Simulation summary

| formula | space group | system | method | remark | result |
|---|---|---|---|---|---|
| Hg5(SO4)S4 | P1 | (010) surface | band alignment in G0W0 (on r²SCAN's bands) | a learned potential puts a cut that couldn't be used 0.10 J/m² lower; the crystal distorts in a learned potential | ionisation potential of the most stable crystal face from one-shot GW 7.18 eV; EA (G0W0) 4.42 eV |
| Y2Mg2B2N5Cl | No. 166 | - | r²SCAN | - | G-modulus 40 GPa; Young's modulus 105 GPa |
| LiTi2SiO2 | No. 194 | - | r²SCAN | - | bulk modulus B0 147 GPa |
| PbPtCl4 | No. 36 | (021)-oriented surface | r²SCAN | may be polar | surface energy 0.13 J/m^2 |